Calculations on K on Ga's site in beta-Ga2O3 (space group C2/m) (charge +2, spin 2, on the Ga site with 4 O at a mean 1.84 Å, about C1 symmetry, nucleus: Ga with 6 O at 1.87 to 2.10 Å, 5.03 Å from the atom with the most spin) with PBEsol on HSE06 geometries (remark: a lower, rearranged state exists; the ground state is unsure) yield a quadrupole coupling eQVzz/h of ⁶⁹Ga of -24.8 MHz and a net spin on the atom (in its Voronoi cell) of -0.007 electrons.

Calculations on the Fe_Ga-F_N associate in wurtzite GaN (charge +1, spin 2, about Cs symmetry, nucleus: Ga with 4 N at 1.91 to 1.95 Å, 3.31 Å from the atom with the most spin) with DD-PBE0 on HSE06 geometries yield a quadrupole coupling eQVzz/h of ⁶⁹Ga of -9.16 MHz and a net spin on the atom (in its Voronoi cell) of 0.009 electrons.